DFT results

Compound	Symmetry	Case	Theory	Remark	Result
hexagonal Co2PBr	No. 187	(11-20) surface, slab thickness = 4.8 Å	DFT-PBEsol	-	N(E) within ~0.2 eV of E_F 0.688 states/eV per atom; spin polarization near E_F -50.29 %; largest local magnetic moment (spin contribution) 1.141 μB
NaCl-type InTe	-	-	DFT (LDA)	-	N(E) within ~0.2 eV of E_F 0.438 states/eV per atom
tetragonal ordered In0.5Ga0.5Bi	No. 115	-	DFT-PBEsol	doubtful: the k-mesh, or the interpolation on it, may be too coarse	N(E) within ~0.2 eV of E_F 0.267 states/eV per atom
In	-	(001) film, around 9 angstroms thick, outermost indium swapped out for aluminum	DFT-PBEsol	doubtful	N(E) within ~0.2 eV of E_F 0.364 states/eV per atom
orthorhombic FeCoB	No. 69	-	DFT-PBEsol	-	N(E) within ~0.2 eV of E_F 0.812 states/eV per atom; spin polarization near E_F -19.07 %; largest local magnetic moment (spin contribution) 1.808 μB
monoclinic Co2Al3	No. 12	(100) surface, slab thickness = 7.4 Å	DFT-PBEsol	doubtful: the cells may differ in a second way, such as a distortion that only some of them made, so their differences needn't come from the stated change	N(E) within ~0.2 eV of E_F 0.592 states/eV per atom
orthorhombic ordered W0.25Mo0.75	No. 65	(010) surface, slab thickness = 6.7 Å	DFT-PBEsol	doubtful	N(E) within ~0.2 eV of E_F 0.869 states/eV per atom
IrRhAl2	P4/mmm	(110) surface, 8.4 Å film	DFT-r2SCAN	-	N(E) within ~0.2 eV of E_F 0.405 states/eV per atom
Pd4Au3Ag2In3	Imm2	(010) surface, 18.9 Å film	vdW-DF-cx	-	N(E) within ~0.2 eV of E_F 0.375 states/eV per atom
orthorhombic Fe3Co	No. 51	(100) surface, slab thickness = 5.9 Å	DFT (LDA)	-	N(E) within ~0.2 eV of E_F 0.952 states/eV per atom; spin polarization near E_F -42.78 %; largest local magnetic moment (spin contribution) 2.729 μB
orthorhombic CoB	No. 62	(010) surface, slab thickness = 6.1 Å	WC	doubtful	N(E) within ~0.2 eV of E_F 0.367 states/eV per atom
monoclinic Hf2S2SeTe	No. 6	-	PBE+D3(BJ)	doubtful	N(E) within ~0.2 eV of E_F 0.099 states/eV per atom